bare InP(110), surface P atom (bonded to H and 3 In; 0.4 Å below the adsorbate-free surface's top heavy atom) beside the adsorbed product of the step H2 → H* + H* (H2 dissociates at a bond to H), coverage 0.68 per nm² / HSE06 ΔSCF on r2SCAN+rVV10 geometries (remark: its lab check passed, but had no case like this; the product may have lower forms) / binding energy Eb of the phosphorus 2p3/2 level with respect to the vacuum level of the surface without adsorbates (calibrated to one measured line) 134.10 eV / phosphorus 2p3/2 core-electron binding energy shift (ΔCEBE) from the same level in the substrate 0.76 eV